Computed values

1. MnFe3Al2 (space group Cmmm), at 6 GPa: PBEsol+DMFT largest paramagnetic-state d-shell local moment at long times 1.813 μ_B, largest instantaneous d-shell magnetic moment 2.520 μ_B, mass enhancement m*/m 2.812
2. As1 Ba1 La1 Ni1 O6 (space group Cm): PBEsol+DMFT largest paramagnetic-state d-shell local moment at long times 1.843 μ_B, largest instantaneous d-shell magnetic moment 1.889 μ_B
3. Co-Pt-Ni compound Co₂PtNi₃ (space group P3m1): PBEsol+DMFT largest paramagnetic-state d-shell local moment at long times 1.253 μ_B, largest instantaneous d-shell magnetic moment 1.767 μ_B, mass enhancement m*/m 2.863
4. rock-salt VN (space group Fm-3m), at 12 GPa: PBEsol+DMFT largest paramagnetic-state d-shell local moment at long times 0.339 μ_B, largest instantaneous d-shell magnetic moment 1.755 μ_B, mass enhancement m*/m 1.486
5. Mn-Co-Sn compound MnCo₂Sn (space group Fm-3m), (111) biaxial strain, ε = +1.5%: PBEsol+DMFT largest paramagnetic-state d-shell local moment at long times 3.552 μ_B, largest instantaneous d-shell magnetic moment 3.702 μ_B
6. magnesium zinc vanadium oxide Mg₃ZnV₂O₈ (space group R-3m), -1.2% uniaxial deformation along [0001]: PBEsol+DMFT largest paramagnetic-state d-shell local moment at long times 0.978 μ_B, largest instantaneous d-shell magnetic moment 1.534 μ_B
7. Fe-Ir compound Fe₅Ir (space group P4/mmm): PBEsol+DMFT largest paramagnetic-state d-shell local moment at long times 1.891 μ_B, largest instantaneous d-shell magnetic moment 2.401 μ_B
8. Fe-Ni compound Fe₇Ni (space group Pmmm): PBEsol+DMFT largest paramagnetic-state d-shell local moment at long times 2.191 μ_B, largest instantaneous d-shell magnetic moment 2.556 μ_B
9. copper manganese oxide CuMnO₂ (space group P-1), +2% uniaxial deformation along [100]: PBEsol+DMFT largest paramagnetic-state d-shell local moment at long times 3.921 μ_B, largest instantaneous d-shell magnetic moment 3.995 μ_B
10. LaCoH5 (space group Immm), at 2 GPa: PBEsol+DMFT largest paramagnetic-state d-shell local moment at long times 0.219 μ_B, largest instantaneous d-shell magnetic moment 1.310 μ_B, mass enhancement m*/m 1.508
11. Fe14CoPt (space group I4/mmm): PBEsol+DMFT largest paramagnetic-state d-shell local moment at long times 1.972 μ_B, largest instantaneous d-shell magnetic moment 2.439 μ_B
12. titanium tin platinum selenide TiSnPtSe₆ (space group R3), P = 1 GPa: PBEsol+DMFT largest paramagnetic-state d-shell local moment at long times 0.078 μ_B, largest instantaneous d-shell magnetic moment 1.428 μ_B
13. Al-Ta-Ni compound AlTaNi₂ (space group P4/mmm): PBEsol+DMFT largest paramagnetic-state d-shell local moment at long times 0.067 μ_B, largest instantaneous d-shell magnetic moment 1.003 μ_B, mass enhancement m*/m 1.172
14. neodymium copper oxide Nd₂CuO₄ (space group I4/mmm): PBEsol+DMFT largest paramagnetic-state d-shell local moment at long times 0.175 μ_B, largest instantaneous d-shell magnetic moment 0.764 μ_B, mass enhancement m*/m 1.688
15. Pt3Fe4 (space group R3): PBEsol+DMFT largest paramagnetic-state d-shell local moment at long times 2.537 μ_B, largest instantaneous d-shell magnetic moment 2.789 μ_B
16. Sc-Co-Rh-Pt compound Sc₃CoRh₂Pt₆ (space group C2/m), (001) biaxial strain, ε = -3.6%: PBEsol+DMFT largest paramagnetic-state d-shell local moment at long times 1.379 μ_B, largest instantaneous d-shell magnetic moment 1.774 μ_B, mass enhancement m*/m 1.968